First-principles data

TaNb₅Ru₄ in C2/m, No. 12 | r²SCAN | G-modulus 84.5 GPa | elastic modulus (E) 227 GPa | Poisson's coefficient ν 0.34 | ρ_calc 10.8 g cm⁻³ | bulk modulus 240 GPa | universal anisotropy 0.06
Sc₂ZrFe₉ in R3̄m, No. 166 | r²SCAN | G-modulus 75.2 GPa | elastic modulus (E) 189 GPa | Poisson's coefficient ν 0.26 | ρ_calc 6.67 g cm⁻³ | bulk modulus 131 GPa | universal anisotropy 0.09
thiospinel CuZr₂S₄ | r²SCAN | G-modulus 33.1 GPa | elastic modulus (E) 88.9 GPa | Poisson's coefficient ν 0.34 | ρ_calc 4.42 g cm⁻³ | bulk modulus 94.6 GPa | universal anisotropy 0.02
PdAuF5 in P-1 | r²SCAN | G-modulus 17.6 GPa | elastic modulus (E) 45.5 GPa | Poisson's coefficient ν 0.29 | ρ_calc 6.26 g cm⁻³ | bulk modulus 31.1 GPa | universal anisotropy 6.6
NdPdSb in P6₃/mmc, No. 194 | r²SCAN | G-modulus 35.5 GPa | elastic modulus (E) 94.1 GPa | Poisson's coefficient ν 0.33 | ρ_calc 8.44 g cm⁻³ | bulk modulus 84.9 GPa | universal anisotropy 0.27
Zr₄Ni₂N in Fd3̄m, No. 227 | r²SCAN | G-modulus 74.2 GPa | elastic modulus (E) 192 GPa | Poisson's coefficient ν 0.29 | ρ_calc 7.29 g cm⁻³ | bulk modulus 155 GPa | universal anisotropy 0.09
Sc₂HfCo₂ in C2/c, No. 15 | r²SCAN | G-modulus 31.0 GPa | elastic modulus (E) 84.6 GPa | Poisson's coefficient ν 0.36 | ρ_calc 7.33 g cm⁻³ | bulk modulus 102 GPa | universal anisotropy 0.76
AmSb (americium antimonide) in Fm3̄m, No. 225 | r2SCAN+rVV10 | G-modulus 24.1 GPa | elastic modulus (E) 62.2 GPa | Poisson's coefficient ν 0.29 | ρ_calc 9.50 g cm⁻³ | bulk modulus 49.6 GPa | universal anisotropy 4.5